* an isolated pair of neutral Si and Zn atoms, lowest electronic state found, relative to the separate atoms: scalar-relativistic Hartree-Fock (remark: not checked against measurements) interaction energy (0.5 Å apart) 821.1 eV, interaction energy (0.6 Å apart) 481.8 eV, interaction energy (0.7 Å apart) 280.7 eV, interaction energy (0.8 Å apart) 162.8 eV, interaction energy (0.9 Å apart) 98.37 eV, interaction energy (1 Å apart) 62.37 eV